{"formula": "Hf2TiC3", "sg": "I4/mmm", "case": "B substitutional on C (B_{C}) (next to 5 Hf and 1 Ti), sublattice concentration 1/15", "xc": "rev-vdW-DF2", "remark": "doubtful: it includes the strain energy of another functional's geometry", "substitution energy [eV]": 1.42}
{"formula": "ZrTi2N3", "sg": "Immm", "case": "(001) face, slab thickness = 4.6 Å", "xc": "DFT (LDA)", "density of electronic states g(E) within roughly 0.2 eV on either side of the Fermi level [states/eV per atom]": 0.552}
{"formula": "Heusler TiFe2Sn", "sg": "Fm-3m", "case": "(110) face, slab thickness = 4.2 Å", "xc": "DFT-PBE", "remark": "doubtful", "density of electronic states g(E) within roughly 0.2 eV on either side of the Fermi level [states/eV per atom]": 1.590}
{"formula": "TiTaSi4", "sg": "Pmma", "xc": "PET-OMat-S (machine-learned potential)", "average volume per atom [A^3/atom]": 14.7}
{"formula": "α-LiFeO2-type LiInO2", "case": "(001) face, slab thickness = 7.1 Å", "xc": "DFT-PBE", "nearest-neighbor distance averaged over all atoms [Å]": 2.185, "film thickness (nucleus to nucleus) [Å]": 4.862, "min. internuclear distance [Å]": 2.182}
{"formula": "GeSi3", "sg": "P3m1", "case": "Ga substitutional on Si (Ga_{Si}) (site 9 of 9), 11.1% Ga substitution", "xc": "DFT-PBEsol", "remark": "doubtful", "average nearest-neighbor distance at the 4-coordinate dopant site [Å]": 2.445, "atomic volume change ΔΩ/Ω0 [%]": 1.391}
{"formula": "Ga4Al2As5Sb", "sg": "P3m1", "case": "Te substituting for As (site 2 of 5), 1 in 15", "xc": "WC", "remark": "doubtful: it includes the strain energy of another functional's geometry", "substitution energy [eV]": 0.77}
{"formula": "InTe", "sg": "I4/mcm", "xc": "vdW-DF-cx", "theoretical energy separation between the highest filled and lowest empty states [eV]": 0.000}
{"formula": "BiSbSeTe2", "sg": "R3m", "case": "nanosheet, 2L", "xc": "PBE+D3(BJ)", "remark": "doubtful", "VBM depth below vacuum [eV]": 5.43}
{"formula": "MgP2SnS6", "case": "nanosheet", "xc": "DFT-PBEsol", "theoretical largest gap near EF [eV]": 1.799, "theoretical energy separation between the highest filled and lowest empty states [eV]": 1.799}
{"formula": "Li2CuSn", "sg": "F-43m", "xc": "WC", "density of electronic states g(E) within roughly 0.4 eV on either side of the Fermi level [states/eV per atom]": 0.259}
{"formula": "Mo2Te3S", "sg": "Cm", "case": "sheet, 3 layers", "xc": "r²SCAN+rVV10", "remark": "doubtful", "electron affinity χ [eV]": 3.76}
{"formula": "Zr2Ni", "sg": "I4/mcm", "case": "(101) face, slab thickness = 10.0 Å", "xc": "DFT-PBEsol", "nearest-neighbor distance averaged over all atoms [Å]": 2.605, "film thickness (nucleus to nucleus) [Å]": 8.555, "min. internuclear distance [Å]": 2.521}
{"formula": "AlN", "sg": "F-43m", "case": "(110) face, slab thickness = 4.7 Å", "xc": "RPBE", "electron affinity χ [eV]": 3.42, "expt.": "AlN (wurtzite, P63mc): electron affinity 1.9 eV (298 K)"}
{"formula": "Ti4CrMoN6", "sg": "C2/m", "xc": "DFT (LDA)", "remark": "doubtful: it includes the strain energy of another functional's geometry", "enthalpy of formation [eV atom⁻¹]": -1.94}
{"formula": "orthorhombic MgGeN2", "case": "(100) face, slab thickness = 13.7 Å", "xc": "WC", "electron affinity χ [eV]": 3.11}
{"formula": "Ga4AlAs5", "sg": "Imm2", "xc": "HSE06@PBE", "theoretical band gap [eV]": 1.48, "expt.": "Al0.2Ga0.8As (alloy, F-43m): band gap 1.76 eV (film, low temperature, -400 mV bias, photocurrent onset)"}
{"formula": "MnCoSi", "sg": "Pnma", "xc": "BLYP", "net magnetic moment μ [μ_B/atom]": 1.07}
{"formula": "ThTe3", "sg": "P21/m", "case": "nanosheet, 1-layer", "xc": "r²SCAN+D3(BJ)", "enthalpy of formation [eV atom⁻¹]": -1.09}
{"formula": "ZrHfO4", "sg": "Pmmn", "case": "(010) surface, 7.1 Å film", "xc": "DFT-r2SCAN", "surface energy σ [J/m^2]": 1.23}
{"formula": "ZrPtSe4", "case": "nanosheet", "xc": "DFT-PBE", "remark": "doubtful: it includes the strain energy of another functional's geometry", "enthalpy of mixing from the two-dimensional end members PtSe2 and ZrSe2 of the same structure type [meV/atom]": 97.61}
{"formula": "HfZrSe4", "sg": "P2/c", "case": "nanosheet, 2L", "xc": "rev-vdW-DF2", "remark": "doubtful", "average electron effective mass [m_0]": 0.34}
{"formula": "CoNi2Si3Ge3", "sg": "Imm2", "xc": "WC", "theoretical band gap [eV]": 0.00}
{"formula": "YNbO4", "sg": "P21", "case": "(100) face, slab thickness = 5.2 Å", "xc": "DFT-PBEsol", "electron affinity χ [eV]": 4.13}
{"formula": "Ge4TeS3", "sg": "R3m", "xc": "DFT-PBEsol", "G_Hill [GPa]": 21.10, "Young's modulus (Voigt–Reuss–Hill average) [GPa]": 52.68, "single-crystal elastic constant C11 [GPa]": 67.79, "single-crystal elastic constant C12 [GPa]": 12.48, "single-crystal elastic constant C13 [GPa]": 26.81, "single-crystal elastic constant C33 [GPa]": 47.13}
{"formula": "GeSi4C4Sn", "sg": "Cm", "xc": "DFT-r2SCAN", "a-axis length [Å]": 11.24, "unit-cell edge length b [Å]": 3.227, "c-axis length [Å]": 8.314}
{"formula": "HfSi3O8", "sg": "P2/m", "case": "N substitutional on O (N_{O}) (site 2 of 4), 6.25% N substitution", "xc": "DFT-PBE", "theoretical largest gap near EF [eV]": 1.109, "theoretical energy separation between the highest filled and lowest empty states [eV]": 0.000}
{"formula": "TiMoSi", "sg": "Ima2", "xc": "PBE+rVV10L", "density of electronic states g(E) within roughly 0.4 eV on either side of the Fermi level [states/eV per atom]": 0.766}
{"formula": "GaAl2P3", "sg": "C222", "case": "Sn substitutional on Al (Sn_{Al}) (site 1 of 3), sublattice concentration 1/8", "xc": "DFT-PBEsol", "a-axis length [Å]": 5.500, "unit-cell edge length b [Å]": 16.43, "c-axis length [Å]": 5.507, "average nearest-neighbor distance at the 4-coordinate dopant site [Å]": 2.536, "atomic volume change ΔΩ/Ω0 [%]": 1.808}
{"formula": "Sn2CdSeTe2", "sg": "P21/m", "case": "(010) face, slab thickness = 8.8 Å", "xc": "DFT (LDA)", "VBM depth below vacuum [eV]": 5.00}
{"formula": "ScIn3Al2N6", "sg": "P3m1", "case": "neutral N vacancy (next to 3 Al and 1 In), 36-atom cell", "xc": "DFT-PBE", "remark": "doubtful", "net spin magnetic moment per cell [μ_B]": 0.125, "max. atomic spin moment ms [μ_B]": 0.006}
{"formula": "K2BrCl", "sg": "P4/mmm", "xc": "DFT-PBE", "theoretical band gap [eV]": 4.81}